DFT results

ordered Ca<sub>3</sub>Sn<sub>0.5</sub>Si<sub>0.25</sub>Ge<sub>0.25</sub>O [Pmm2] by vdW-DF-cx (remark: doubtful: it includes the strain energy of another functional's geometry) → ΔH<sub>mix</sub> relative to Ca<sub>6</sub>SnGeO<sub>2</sub> (Pmma) and Ca<sub>6</sub>SnSiO<sub>2</sub> (Pmma) -0.049 meV/atom